Calculated properties

single Rh atom on a freestanding hexagonal-phase SiO2 bilayer, pristine (at the transition state for passing through) was studied in r2SCAN+rVV10, where its d⊥ from the sheet mid-plane equals 1.48 Å, its net atomic charge of Rh from Bader analysis equals 0.05 e, its Hirshfeld-partitioned spin magnetization on Rh equals 0.95 μB, its total spin magnetic moment equals 1 μB, its minimum Rh–O distance equals 2.48 Å and its minimum Rh–Si distance equals 2.98 Å.

Al adatom on free-standing single-layer 1H-MoS2 with a 21.8° tilt boundary of 5- and 7-fold rings containing S-S bonds (where it lands) was studied in r2SCAN+rVV10 (remark: this method missed its lab check), where its d⊥ from the sheet mid-plane equals 3.32 Å.

Within r2SCAN+rVV10, single Al atom on freestanding monolayer 1H-MoTe2 with a V_Mo defect (where it lands) (remark: this method missed its lab check) is found to have a d⊥ from the sheet mid-plane of 0.00 Å.

Within r2SCAN+rVV10, single Au atom on freestanding pristine monolayer GaS (at the transition state for passing through) is found to have a d⊥ from the sheet mid-plane of 1.57 Å, a net atomic charge of Au from Bader analysis of -0.11 e, a Hirshfeld-partitioned spin magnetization on Au of 0.07 μB, a total spin magnetic moment of 1 μB, a minimum Au–S distance of 2.31 Å and a minimum Au–Ga distance of 2.41 Å.

Within r2SCAN+rVV10, one Fe atom on free-standing graphene with a four-atom hole (one C and its three neighbours) (where it lands) (remark: this method missed its lab check) is found to have a d⊥ from the sheet mid-plane of 0.00 Å.

Within r2SCAN+rVV10, one Sb atom on free-standing graphene with a divacancy whose 4 rim atoms are each terminated by one H (where it lands) (remark: this method missed its lab check) is found to have a d⊥ from the sheet mid-plane of 2.48 Å.

Within rev-vdW-DF2, single Cu atom on freestanding monolayer 1H-TaS2 with a V_Ta defect (where it lands) (remark: the same calculation in r2SCAN+rVV10 missed its lab check) is found to have a d⊥ from the sheet mid-plane of 1.37 Å.

Within r2SCAN+rVV10, a single V adatom on substrate-free graphene with a Stone-Wales defect (at the transition state for passing through) is found to have a d⊥ from the sheet mid-plane of 0.72 Å, a net atomic charge of V from Bader analysis of 1.44 e, a Hirshfeld-partitioned spin magnetization on V of 1.60 μB, a total spin magnetic moment of 1 μB, a minimum V–C distance of 1.89 Å and a deformation energy, E_def, of the 2D sheet of 7.84 eV.

Ga on free-standing graphene with an O_4 divacancy (O substituting rim carbons) (at the transition state for passing through) was studied in r2SCAN+rVV10, where its d⊥ from the sheet mid-plane equals 0.13 Å, its net atomic charge of Ga from Bader analysis equals 1.18 e, its Hirshfeld-partitioned spin magnetization on Ga equals 0.52 μB, its total spin magnetic moment equals 1 μB, its minimum Ga–O distance equals 1.91 Å and its minimum Ga–C distance equals 1.95 Å.

one Mo atom on free-standing pristine hexagonal bilayer SiO2 (where it lands) was studied in r2SCAN+rVV10 (remark: this method missed its lab check), where its d⊥ from the sheet mid-plane equals 4.67 Å.

Within r2SCAN+rVV10, K on free-standing graphene with an O_4 divacancy (O substituting rim carbons) (at the transition state for passing through) is found to have a d⊥ from the sheet mid-plane of 0.00 Å, a net atomic charge of K from Bader analysis of 0.85 e, a Hirshfeld-partitioned spin magnetization on K of 0.00 μB, a total spin magnetic moment of 0 μB, a minimum K–O distance of 2.27 Å and a minimum K–C distance of 2.69 Å.

Within r2SCAN+rVV10, one Pt atom on free-standing monolayer h-BN with a single B vacancy, at 6% biaxial tension (at the transition state for passing through) is found to have a d⊥ from the sheet mid-plane of 0.00 Å, a net atomic charge of Pt from Bader analysis of 0.83 e, a Hirshfeld-partitioned spin magnetization on Pt of 0.50 μB, a total spin magnetic moment of 1 μB, a minimum Pt–N distance of 1.91 Å and a deformation energy, E_def, of the 2D sheet of 0.43 eV.

Within r2SCAN+rVV10, one Li atom on a free-standing h-BN monolayer with a four-atom vacancy (one N atom plus its three nearest neighbors removed) (where it lands) (remark: this method missed its lab check) is found to have a d⊥ from the sheet mid-plane of 0.31 Å.

single Ir atom on freestanding pristine monolayer GaSe (at the transition state for passing through) was studied in r2SCAN+rVV10, where its d⊥ from the sheet mid-plane equals 3.87 Å, its net atomic charge of Ir from Bader analysis equals -0.05 e, its Hirshfeld-partitioned spin magnetization on Ir equals 0.85 μB, its total spin magnetic moment equals 1 μB, its minimum Ir–Se distance equals 2.42 Å and its deformation energy, E_def, of the 2D sheet equals 0.39 eV.

one Bi atom on free-standing graphene with a single C vacancy whose 3 rim atoms are replaced by N (at the transition state for passing through) was studied in r2SCAN+rVV10, where its d⊥ from the sheet mid-plane equals 0.45 Å, its net atomic charge of Bi from Bader analysis equals 1.30 e, its Hirshfeld-partitioned spin magnetization on Bi equals 0.00 μB, its total spin magnetic moment equals 0 μB, its minimum Bi–C distance equals 2.07 Å and its minimum Bi–N distance equals 2.18 Å.

Within r2SCAN+rVV10, Na single atom on pristine 1T-phase PtS2 monolayer, free-standing (where it lands) (remark: this method missed its lab check) is found to have a d⊥ from the sheet mid-plane of 3.21 Å.

Within r2SCAN+rVV10, one tungsten atom on an unsupported 1H-WSe2 monolayer with two neighbouring columns of selenium removed (where it lands) (remark: this method missed its lab check) is found to have a d⊥ from the sheet mid-plane of 1.47 Å.

Within rev-vdW-DF2, one Mg atom on free-standing monolayer 1H-TaS2 with two S vacancies, one in each face and as close as they can be (where it lands) (remark: the same calculation in r2SCAN+rVV10 missed its lab check) is found to have a d⊥ from the sheet mid-plane of 2.35 Å.

one Sc atom on free-standing graphene with a trivacancy (at the transition state for passing through) was studied in r2SCAN+rVV10, where its d⊥ from the sheet mid-plane equals 0.00 Å, its net atomic charge of Sc from Bader analysis equals 1.77 e, its minimum Sc–C distance equals 2.07 Å and its deformation energy, E_def, of the 2D sheet equals 1.74 eV.

Within r2SCAN+rVV10, Ni adatom on a free-standing 1T-HfSe2 monolayer with a nearest-neighbour Se divacancy across the layer, one vacancy in the top and one in the bottom face (at the transition state for passing through) is found to have a d⊥ from the sheet mid-plane of 0.46 Å, a net atomic charge of Ni from Bader analysis of -0.73 e, a minimum Ni–Hf distance of 2.45 Å and a deformation energy, E_def, of the 2D sheet of 0.16 eV.

Within r2SCAN+rVV10, Bi adatom on a free-standing 1T-HfSe2 monolayer with a nearest-neighbour Se divacancy across the layer, one vacancy in the top and one in the bottom face (at the transition state for passing through) is found to have a d⊥ from the sheet mid-plane of 0.00 Å, a net atomic charge of Bi from Bader analysis of -0.48 e, a minimum Bi–Hf distance of 2.70 Å and a deformation energy, E_def, of the 2D sheet of 1.11 eV.

Within r2SCAN+rVV10, one Mn adatom on free-standing graphene with an alternating N,O rim-substituted divacancy (4 substituted sites) (at the transition state for passing through) is found to have a d⊥ from the sheet mid-plane of 0.00 Å, a net atomic charge of Mn from Bader analysis of 1.42 e, a minimum Mn–N distance of 1.93 Å, a minimum Mn–O distance of 2.04 Å and a deformation energy, E_def, of the 2D sheet of 0.81 eV.

Within r2SCAN+rVV10, single Au atom on freestanding monolayer 1H-MoTe2 with a V_Mo defect (where it lands) (remark: this method missed its lab check) is found to have a d⊥ from the sheet mid-plane of 3.77 Å.

one Y atom on free-standing monolayer h-BN with a four-atom hole (one N and its three neighbours) whose 6 rim atoms each carry one H (at the transition state for passing through) was studied in r2SCAN+rVV10, where its d⊥ from the sheet mid-plane equals 0.06 Å, its net atomic charge of Y from Bader analysis equals 0.73 e, its Hirshfeld-partitioned spin magnetization on Y equals 0.62 μB, its total spin magnetic moment equals 1 μB, its minimum Y–H distance equals 2.36 Å and its minimum Y–N distance equals 2.39 Å.